Simulation summary

Within r²SCAN, AcZrAsO2 (Cmcm) is found to have a formation energy of -2.93 eV/atom. Within r²SCAN, ZrInSn (No. 63) is found to have a formation energy of -0.42 eV/atom. LiSrTmCl₆ (No. 163) was studied in r²SCAN+rVV10, where its formation energy equals -2.64 eV/atom. Within r²SCAN+U+rVV10, K3MnBr5 (I4/mcm) is found to have a formation energy of -1.72 eV/atom.